Simulation summary

| Formula | Space group | Case | Theory | Enthalpy of solution of He substituting for Fe [eV] | E_sol(He_Fe) at the solubility limit [eV] | Change in supercell volume on replacing one iron atom with helium [Å^3] | He_Fe–vacancy binding energy [eV] |
|---|---|---|---|---|---|---|---|
| FeTi | Pm-3m, No. 221 | dilute He impurity | r²SCAN | 3.44 | 3.44 | 0.4 | 0.75 |